Formula & Symmetry & Theory & G [GPa] & Modulus of elasticity [GPa] \\
\hline
MgAu$_2$F$_8$ & P2$_1$/c, monoclinic & DFT (r2SCAN) & 17 & 40 \\
BiSb$_2$ & P$\bar{3}$m1, trigonal & r2SCAN+rVV10 & 24 & 60 \\
Hf$_4$ZnN$_2$ & Cmcm, orthorhombic & r2SCAN+rVV10 & 122 & 303 \\
TbFeSi2 & Cmcm & DFT (r2SCAN) & 68 & 171 \\